{"formula": "SiSn", "sg": "F-43m", "case": "Sb substituting for Sn, 1 in 16", "xc": "vdW-DF-cx", "remark": "doubtful: it includes the strain energy of another functional's geometry", "energy of substitution [eV]": 0.9}
{"formula": "AgInSe2", "sg": "R-3m", "case": "Pt substituting for In, 1 in 7", "xc": "r2SCAN", "energy of substitution [eV]": 0.9}
{"formula": "1T-PdSe2", "case": "Sn_Pd defect, 1/9 substitution", "xc": "r²SCAN+rVV10", "energy of substitution [eV]": 0.0}
{"formula": "Hg2OCl", "sg": "#2", "case": "Cd_Hg defect (2-fold site), 1/16 substitution", "xc": "r2SCAN", "energy of substitution [eV]": -1.2}
{"formula": "Be2SnSiAs4", "sg": "I-4", "case": "Ga substituting for Be (site 2 of 2), 1 in 10", "xc": "r2SCAN", "energy of substitution [eV]": 0.9}
{"formula": "YPt3P", "sg": "#6", "case": "Se_P defect, 1/6 substitution", "xc": "r²SCAN+rVV10+SOC", "remark": "doubtful: it includes the strain energy of another functional's geometry", "energy of substitution [eV]": 1.9}
{"formula": "Y2Ir3Rh", "sg": "#166", "case": "Au_Rh defect, 1/4 substitution", "xc": "MACE-MPA-0 (machine-learned potential)", "energy of substitution [eV]": 0.4}
{"formula": "Ag2CuVTe4", "sg": "#111", "case": "Co_Cu defect, 1/4 substitution", "xc": "r2SCAN", "energy of substitution [eV]": 0.3}
{"formula": "wadsleyite (Mg2SiO4)", "sg": "#74", "case": "Mn_Si defect, 1/8 substitution", "xc": "PBEsol", "energy of substitution [eV]": 4.8}
{"formula": "YB6", "sg": "#221", "case": "Bi_Y defect, 1/8 substitution", "xc": "HSE06", "energy of substitution [eV]": 6.7}
{"formula": "SnSb2Te4", "sg": "#166", "case": "Y_Sb defect, 1/8 substitution", "xc": "r²SCAN+rVV10", "energy of substitution [eV]": -3.7}
{"formula": "MgZnGaAl2", "sg": "#107", "case": "In_Al defect, 1/10 substitution", "xc": "LDA", "remark": "doubtful: it includes the strain energy of another functional's geometry", "energy of substitution [eV]": 0.4}
{"formula": "laitakarite (Bi4Se3)", "case": "C_Se defect (3-fold site), 1/12 substitution", "xc": "HSE06+D3(BJ)", "remark": "doubtful: it includes the strain energy of another functional's geometry", "energy of substitution [eV]": 4.9}
{"formula": "LiBC", "sg": "P63/mmc", "case": "Zn substituting for B, 1 in 18", "xc": "PBEsol", "energy of substitution [eV]": 4.9}
{"formula": "SrPd3P", "sg": "#6", "case": "Se_P defect, 1/6 substitution", "xc": "HSE06", "remark": "doubtful: it includes the strain energy of another functional's geometry", "energy of substitution [eV]": 0.4}
{"formula": "In7GaP6As2", "sg": "P3m1", "case": "Sn substituting for In (site 7 of 7), 1 in 21", "xc": "HSE06", "remark": "doubtful", "energy of substitution [eV]": 1.4}